Simulation summary

Compound  Space group  Functional  Calculated band gap [eV]
SrCoF₅  P2₁/c  HSE06  4.12
GaAlSb₂  P4̄m2  DD-r²SCANH with spin-orbit coupling  0.88